- InGaZnO4 (amorphous, low density, 4.75 g/cm³), Ga atom (bonded to 4 O; 2.95 Å from the defect) at interstitial H (charge -1; as a hydroxyl; nearest metals Ga at 2.4 Å, Zn at 2.7 Å, In at 2.7 Å, In at 2.9 Å and Ga at 2.9 Å): HSE06 on r2SCAN geometries (remark: such values missed their lab check; a learned potential made the glass; it may ionize in a larger cell; metals trap two of the electrons, and in HSE06 such forms are almost never as stable as charge +1) ⁷¹Ga quadrupolar coupling constant C_Q 21.1 MHz